crystal, symmetry, system, theory, remark, result
α-quartz SiO2, -, "Cu_Si defect, ground-state configuration in each charge state", DD-r2SCAN, a doubtful electronic state; not checked against measurements, transition level above valence band (0/-1) 3.38 eV; pressure coefficient of the transition level's height above the valence band (0/-1) 2 meV/GPa; pressure coefficient of the transition level's depth below the conduction band (0/-1) 127 meV/GPa
"fluorinated m-HfO2(-111), F areal density 18.3 × 10¹⁴ cm⁻²", -, "reaction Hf(NMe2)2* + 2 F* → Hf vacancy + HfF2(NMe2)2(g) at a top Hf atom (originally bonded to already come out onto the surface, 6.3 Å from its site, and has 6 F), after surface restructuring, in a cell of 1.31 nm²", RPBE//r2SCAN+rVV10, "not checked against measurements; the surface has many rebuilt forms, and lower ones may exist; the surface is metastable, as it has a lower form", desorption energy of the etch product 0.56 eV
cubic TiN, "Fm-3m, no. 225", W_Ti defect, RPBE on r2SCAN geometries, not checked against measurements, solution energy (against bulk W and bulk Ti) 3.40 eV
polar orthorhombic HfO2 (space group Pca2_1) with 3.12% of the cations replaced by La and 1.56% of the anions replaced by F, -, "unstressed, one Hf31LaO63F SQS, uniform polarization inversion, SA-type oxygen displacement across the cation planes, Pbcm structure on the path", HSE06 on r2SCAN+rVV10 geometries, -, computed band gap (at the transition state) 5.77 eV
an O vacancy with added NH near the interface of amorphous Al2O3 on amorphous InGaZnO4, -, 6.4 Å into the amorphous InGaZnO4 from interface 1, r2SCAN, one site in one model; shallow levels aren't counted; the passivant doesn't stay bonded at the defect; includes a wider rearrangement of the stack, stable charge with the Fermi level at the VBM of amorphous InGaZnO4 4 e; stable charge with the Fermi level at the CBM of amorphous InGaZnO4 0.00 e
solution-phase equilibrium [Hg(OH)(H2O)2]⁺ ⇄ [Hg(OH)2(H2O)] + H⁺ (solvent: water), -, -, r2SCAN-D4/SMD//B3LYP-D4 with no outer waters and a literature proton hydration energy, the same calculation in ωB97M-V/SMD missed its lab check; the method's mean absolute error on like measurements is 4.0 log units, pKa at 25 °C -2.6
rutile PtO2, -, r2SCAN-optimized geometry, r2SCAN + Boltzmann transport with a constant mean free path, "not checked against measurements; it has a gap, or nearly one, in some functional, so may be no metal; the lattice has imaginary phonons at 295 K in one or more functionals", "transverse orbital magnetoresistance Δρ/ρ (averaged over three axes, with field times mean free path at 100 T nm) 1.0 %; transverse orbital magnetoresistance Δρ/ρ (averaged over three axes, with field times mean free path at 1000 T nm) 41 %; longitudinal orbital magnetoresistance Δρ/ρ (averaged over three axes, with field times mean free path at 100 T nm) 0.48 %; longitudinal orbital magnetoresistance Δρ/ρ (averaged over three axes, with field times mean free path at 1000 T nm) 16 %"
4H-SiC(0001):H (one Si–H bond per topmost Si), -, "Mo(CO)6 adsorbed, 0.98 nm² periodic slab model", transition-state theory on optB88-vdW//r2SCAN+rVV10, not checked against measurements; on the hexagonally stacked one of this polytype's two terraces, log10 of the rate constant of molecular desorption in s⁻¹ (150 °C) 12.9